Computed values

r2SCAN meta-GGA run on tetragonal Ir2 Nb1 (I4_1/amd) finished: shear elastic modulus = 147 GPa, modulus of elasticity in tension = 381 GPa, Poisson's ratio ν = 0.29, mass per unit volume = 17.3 g/cc, bulk modulus (K) = 309 GPa, Ranganathan–Ostoja-Starzewski anisotropy index = 0.10
r2SCAN meta-GGA run on tetragonal Au1 Ca1 Ga2 Ir1 (P4/nmm) (remark: metallic, and in good metals electrons carry most of the heat) finished: K/G = 6.25, speed of longitudinal sound waves = 3.63 km s⁻¹, transverse sound velocity = 1.32 km s⁻¹, average sound velocity = 1.50 km s⁻¹, Debye temperature θ_D = 166 K, κ_ph,min = 0.48 W/(m K)
r2SCAN meta-GGA run on monoclinic As2 S1 Si1 Y4 (P2/m) finished: centroid of the occupied As 4p PDOS (E_F = 0) = -2.48 eV, occupation n_3p per S atom = 4.8, centroid of the occupied S 3p PDOS (E_F = 0) = -4.39 eV
r2SCAN meta-GGA run on monoclinic C1 O1 Sc2 (C2/c) finished: reflectance at a wavelength of 450 nm = 29 %, reflectance at a wavelength of 550 nm = 33 %, reflectance at a wavelength of 633 nm = 32 %, reflectance at a wavelength of 650 nm = 32 %
r2SCAN meta-GGA run on Gd2GeO5 (Pnma) finished: ΔE_hull = 7 meV/atom, cohesion energy = 6.35 eV atom⁻¹, mass per unit volume = 7.14 g/cc; vs measured: Gd2GeO5 (P21/c): density = 7.07 g/cm³
HSE06 hybrid DFT run on tetragonal C1 Cl15 Pa6 (I4mm) finished: calculated direct band gap = 1.15 eV
r2SCAN meta-GGA run on monoclinic Co2 Fe5 (C2/m) finished: Fe 3d PDOS at E_F (states/eV/Fe atom) = 0.33, Co 3d PDOS at E_F (states/eV/Co atom) = 0.23
r2SCAN+U run on rhombohedral F6 Ni1 Rh1 (R-3) finished: average net Bader charge per Ni atom = 1.56 e, average net Bader charge per Rh atom = 2.05 e, average net Bader charge per F atom = -0.60 e
r2SCAN meta-GGA run on hexagonal Hf1 Sn6 V6 (P6/mmm) finished: atomic volume = 18.2 Å³/atom
r2SCAN meta-GGA run on Zn3In2O6 (P1) finished: ΔE(VB1–VB2) = 0.00 eV
r2SCAN meta-GGA run on monoclinic In2 Pd2 Sr1 (C2/m) finished: abs. cross section per particle volume (small sphere in water, 400–700 nm) = 32 μm²/μm³, abs. cross section per particle volume (small sphere in water, 700–1350 nm) = 5.3 μm²/μm³
HSE06 hybrid DFT run on C12H16Cl4N2O6Pd (P-1) finished: calculated direct band gap = 3.10 eV, calculated E_gap with SO coupling = 3.00 eV